ZnTiCl$_{6}$ (#225); PBEsol+U (remark: doubtful); hole mass (harmonic mean over directions) 1.228 m_e
C$_{4}$H$_{10}$Cl$_{2}$N$_{10}$Zn (#15), at 16 gigapascals; rVV10 (remark: doubtful); hole mass (harmonic mean over directions) 2.613 m_e
In$_{2}$HfBr$_{2}$I$_{4}$ (#12), +3% biaxial (100) strain at constant perpendicular cell length; r2SCAN (remark: doubtful); hole mass (harmonic mean over directions) 0.985 m_e
1T-tin diselenide (#164); r2SCAN+D3(BJ); hole mass (harmonic mean over directions) 0.923 m_e